DFT results

hydroxyl-terminated monoclinic HfO2(-111) with 2.3 terminal and 2.3 bridged OH per nm², band of the C-H stretch of CH2 bonded to Al and C (the higher in wavenumber of 2 such; one mode per cell) at the reacting site after the step O-H* + AlEt3 → O-AlEt2* + C2H6, simulation cell of 1.3 nm² | r²SCAN+rVV10 (remark: the product may have lower forms) | mean length of the stretching bonds 1.101 Å | Cartesian force constant between the bond's two atoms (along the bond) 28.5 eV/Å²
zinc-blende SiGe, substitutional Au on the Si site, an ordered alloy, charge 0, spin 1/2, about Cs symmetry, nucleus: Si with 4 Ge at 2.40 to 2.42 Å, 4.5 Å from the atom with the most spin, mean of 2 alike | r²SCAN on HSE06 geometries (remark: not the lowest state that a search found; the ground state is unsure; sensitive to the k-mesh; the isotropic part lacks core polarization) | isotropic ²⁹Si hyperfine coupling a -12.7 MHz | axial ²⁹Si hyperfine coupling b (A∥ = a + 2b) -2.13 MHz
amorphous HfF4 (a-HfF4), ligand transfer F* + TiCl4 → Cl* + TiFCl3, which hands Cl to a top Hf atom (originally bonded to 6 F), cell area 1.39 nm² | HSE06-D3(BJ)//r²SCAN+rVV10 (remark: not checked against measurements; one site of one small amorphous model) | adsorption energy before reaction (negative if bound) -0.87 eV | reaction energy (from the separated reactants to the separated products) -0.04 eV | reaction energy (from the separated reactants to the adsorbed products, before desorption) -0.83 eV | desorption energy of the gaseous product 0.79 eV
cubic elemental silver (Ag) (Fm-3m, no. 225), step edge parallel to [1-10] between (110) terraces, vicinal model: unreconstructed (7 7 -1), single-height steps, terrace width = 14.2 Å | r²SCAN+rVV10 on rescaled PBEsol geometries (remark: this method missed its lab check; not converged with the slab's thickness or the k-mesh) | step formation energy per period 2 meV | step formation energy per length 0.8 meV/Å
amorphous multicomponent oxide with In, Ga and Zn cations in a mole ratio of 3:1:1, O atom (neighbours Zn at 1.86 Å (which has 3 O), Zn at 1.93 Å (4 O), Zn at 1.94 Å (4 O); 3.38 Å from the defect) at an O vacancy with one H 3.9 Å away (charge -1; as H on metal; the missing O was bonded to 2 In and 1 Zn; the metals nearest to the vacant site are Ga at 1.1 Å, Zn at 1.8 Å, Zn at 2.0 Å, In at 3.3 Å and Zn at 3.4 Å) | HSE06 on r²SCAN geometries (remark: such values missed their lab check; a learned potential made the glass; it may ionize in a larger cell; metals trap two of the electrons, and in HSE06 such forms are almost never as stable as charge +1) | quadrupole coupling C_Q of ¹⁷O 3.90 MHz | field-gradient asymmetry η 0.31
Zr(CH3)2 adsorbed on the ZrAl3(110) surface, D0₂₃ structure, Al-terminated | r²SCAN+rVV10//rev-vdW-DF2 (remark: the same calculation in rev-vdW-DF2 missed its lab check) | formation energy (against Zr(s), CH4(g) and H2(g)) 0.04 eV
gas-phase reaction V(N(CH3)2)4 + CH3 → V(CH3NCH2)(N(CH3)2)3 + CH4 | ωB97M-V//ωB97X-D3(BJ) | Eckart tunneling factor at the highest transition state (100 °C) 4.1 | Eckart tunneling factor at the highest transition state (200 °C) 2.3 | Eckart tunneling factor at the highest transition state (300 °C) 1.8 | Eckart tunneling factor at the highest transition state (400 °C) 1.5
ligand substitution [Zn(H2O)6]²⁺ + C4H13N3 ⇄ [Zn(C4H13N3)(H2O)3]²⁺ + 3 H2O in aqueous medium, ligand, in any protonation state: diethylenetriamine | PBE0-D3(BJ)/SMD//B3LYP-D4 with no outer waters (remark: the same calculation in ωB97M-V/SMD missed its lab check; the method's mean absolute error on like measurements is 10.0 log units) | log10 of the binding constant at 25 °C 19.4
Co(CO)3(NO)* → Co(CO)3* + NO* on I-precovered (4.3 nm⁻²) Co/Si-terminated CoSi(100), A = 1.17 nm² | harmonic transition-state theory on optB88-vdW//rev-vdW-DF2 (remark: the same calculation in rev-vdW-DF2 missed its lab check on clean surfaces' barriers; any barrier to entering the layer is left out; may be too fast, as any rise to the separated fragments isn't counted) | log10 of the reaction probability per collision from the gas (300 °C, if the layer doesn't block it) 0.0
SiBr3OH + H2O → SiBr2(OH)2 + HBr (gas-phase protonolysis) | ωB97X-D3(BJ) | activation entropy at 298 K and 1 bar (from separated reactants, singlet path) -166.0 J/(mol K) | zero-point contribution to the activation enthalpy (from separated reactants, singlet path) 8.5 kJ/mol
aqueous oxidation of the Si-H bond of SiH-H on an edge of a ten-atom cage cut from silicon and capped with H, as on a (100) face (a cluster model of silicon) by ClO⁻, stepwise oxidation mechanism, 3 additional explicit waters, etchant concentration 1 mol/L | LC-ωPBE-D3(BJ)/SMD//B3LYP-D4 (remark: this method missed its lab check; only the oxidant's O transfer was searched, and its Cl transfer may be much faster) | Gibbs energy barrier at 25 °C (largest rise from the reactants or any minimum reached first) 123.7 kJ/mol | log10 of the Eyring rate per bond in s⁻¹ (25 °C, 1 mol/L of etchant) -8.9
exchange reaction SiHCl3(g) + BBr3(g) → SiBrCl3(g) + BHBr2(g) | transition-state theory with Eckart tunneling on PBE0-D3(BJ)//ωB97X-D3(BJ) (remark: not checked against measurements) | log10 of the rate constant in cm³ molecule⁻¹ s⁻¹ (100 °C, high-pressure limit) -27.8 | log10 of the rate constant in cm³ molecule⁻¹ s⁻¹ (200 °C, high-pressure limit) -25.1 | log10 of the rate constant in cm³ molecule⁻¹ s⁻¹ (300 °C, high-pressure limit) -23.4 | log10 of the rate constant in cm³ molecule⁻¹ s⁻¹ (400 °C, high-pressure limit) -22.1